DFT results

| formula | system | theory | remark | binding energy of the Mo 3d5/2 photoemission line (zero at the Fermi level, calibrated using one measured line) [eV] | ΔBE(Mo 3d5/2) vs. the substrate peak [eV] |
|---|---|---|---|---|---|
| uncovered (110) face of molybdenum | surface Mo atom (bonded to H and 10 Mo, and to C of the adsorbate; level with the adsorbate-free surface's top heavy atom) beside reacted thiophene (rearranged), adsorbate coverage of 0.89 per nm² | RPBE ΔSCF on r2SCAN+rVV10 geometries | its lab check passed, but had no case like this; other products may be lower | 227.83 | -0.06 |